When the short-circuited WN(0001)/Pca2_1-Hf0.5Zr0.5O2(001)/WN(0001) heterostructure with each electrode terminated by its W plane (idealized single-domain stack with sharp interfaces, ordered alloy film of 8 cation planes, its in-plane lattice imposed on WN (NiAs prototype), polarization taken as the change from cubic fluorite) is calculated with r²SCAN+rVV10 (remark: not checked against measurements; the electrode is strained by up to 7.2%; sensitive to spin), the electric displacement field (D) at the film midplane is 55.6 μC cm⁻².